- CrLaTeO6 in #163: PBE+U largest on-site spin moment 2.920 Bohr magnetons